Simulation summary

Sn6AsTe3S2 (space group C2/m), (010) slab, thickness t = 12.7 Å | MACE-MPA-0 (machine-learned potential) | surface energy σ 0.17 J/m^2
NaAlSe2 (space group C2/m), (001) slab, thickness t = 5.6 Å | DFT (PBEsol) | surface energy σ 0.51 J/m^2
NbVO5 (space group P4/nmm), (100) slab, thickness t = 13.5 Å | hybrid DFT (HSE06) | surface energy σ 0.60 J/m^2
HfNb4N5 (space group I4/m), (100) slab, thickness t = 7.0 Å | hybrid DFT (HSE06) (remark: doubtful: it includes the strain energy of another functional's geometry) | surface energy σ 1.93 J/m^2
Ca5Pb3 (space group P63/mcm), (10-11) slab, thickness t = 13.0 Å | DFT (PBEsol) | surface energy σ 0.64 J/m^2
Au5Ag2 (space group C2/c), (100) surface, 12.8 Å film | DFT (PBEsol) | surface energy σ 1.26 J/m^2
lead hafnium oxide (PbHfO3) (space group P21/m), (010) slab, thickness t = 5.1 Å | LAK (remark: doubtful: it includes the strain energy of another functional's geometry) | surface energy σ 0.97 J/m^2
La3NTeSe (space group P21/m), (010) slab, thickness t = 6.3 Å | optB88-vdW (remark: doubtful: it includes the strain energy of another functional's geometry) | surface energy σ 0.95 J/m^2
Pt6Ni5Al (space group C2/m), (100) slab, thickness t = 12.9 Å | hybrid DFT (HSE06) (remark: doubtful: it includes the strain energy of another functional's geometry) | surface energy σ 1.49 J/m^2
Sc3Se2S2 (space group C2/m), (110) surface, 7.0 Å film | DFT (r2SCAN) | surface energy σ 0.86 J/m^2
MnFeHfSi2 (space group I-4m2), (100) slab, thickness t = 3.7 Å | SevenNet-l3i5 (machine-learned potential) | surface energy σ 2.31 J/m^2
Ca3Mg4 (space group I4/mmm), (110) slab, thickness t = 7.9 Å | vdW-DF-cx (remark: doubtful: it includes the strain energy of another functional's geometry) | surface energy σ 0.80 J/m^2
zirconium diphosphate (ZrP2O7) (space group Pnnm), (001) slab, thickness t = 5.4 Å | DFT (PBEsol) | surface energy σ 0.94 J/m^2
Ba2AuCu (space group Amm2), (010) slab, thickness t = 4.5 Å | PET-OMAD-S (machine-learned potential) | surface energy σ 0.42 J/m^2
SrMg2O3 (space group Immm), (100) slab, thickness t = 10.0 Å | DFT (PBEsol) | surface energy σ 1.36 J/m^2
YCo2AlC (space group Cmcm), (100) surface, 7.6 Å film | HSE12s (remark: doubtful: it includes the strain energy of another functional's geometry) | surface energy σ 2.24 J/m^2
In4GaTe5 (space group Immm), (100) surface, 8.6 Å film | DFT (PBEsol) (remark: doubtful: this method may have relaxed the cell to another structure than the given one) | surface energy σ 0.38 J/m^2
Ta4WCr (space group P4/mmm), (110) surface, 9.0 Å film | hybrid DFT (HSE06) (remark: doubtful: it includes the strain energy of another functional's geometry) | surface energy σ 2.81 J/m^2
SrV3O8 (space group C2/m), (110) slab, thickness t = 4.7 Å | hybrid DFT (HSE06) (remark: doubtful: it includes the strain energy of another functional's geometry) | surface energy σ 0.38 J/m^2
MnCo3Ga4 (space group P4/mmm), (110) surface, 3.9 Å film | PBEsol+SOC | surface energy σ 1.83 J/m^2
CaAg4ZnGa2 (space group R-3m), (10-10) surface, 5.1 Å film | PET-OMAD-S (machine-learned potential) | surface energy σ 0.72 J/m^2
Hf5MoRu4 (space group P4/mmm), (101) slab, thickness t = 12.6 Å | vdW-DF-C09 (remark: doubtful: it includes the strain energy of another functional's geometry) | surface energy σ 3.31 J/m^2
MgBeZn2O4 (space group I-42m), (100) slab, thickness t = 6.6 Å | SevenNet-l3i5 (machine-learned potential) | surface energy σ 2.50 J/m^2
ZrPtIn (space group F-43m), (110) slab, thickness t = 4.5 Å | r²SCAN+SOC (remark: doubtful: it includes the strain energy of another functional's geometry) | surface energy σ 1.53 J/m^2
RbMnSe2 (space group I-4m2), (100) slab, thickness t = 3.9 Å | DFT (r2SCAN) | surface energy σ 0.40 J/m^2
Cu4ZnAl (space group C2/m), (010) slab, thickness t = 7.0 Å | r²SCAN+D3(BJ) | surface energy σ 2.14 J/m^2
LuTlS2 (space group R-3m), (11-20) slab, thickness t = 3.9 Å | hybrid DFT (HSE06) | surface energy σ 0.45 J/m^2
Mg4Ag5Bi (space group P4/mmm), (110) surface, 4.8 Å film | DFT (LDA) (remark: doubtful: it includes the strain energy of another functional's geometry) | surface energy σ 1.00 J/m^2
Sr4Sn2Bi5 (space group P2/m), (100) slab, thickness t = 16.0 Å | DFT (r2SCAN) | surface energy σ 0.53 J/m^2
PdAu8 (space group I4/mmm), (110) slab, thickness t = 18.2 Å | WC (remark: doubtful: it includes the strain energy of another functional's geometry) | surface energy σ 1.44 J/m^2
Rh2InP (space group Pmmn), (100) slab, thickness t = 5.3 Å | DFT (r2SCAN) | surface energy σ 1.47 J/m^2
Mg2PdAl (space group P63/mmc), (0001) slab, thickness t = 4.3 Å | hybrid DFT (HSE06) (remark: doubtful: it includes the strain energy of another functional's geometry) | surface energy σ 0.86 J/m^2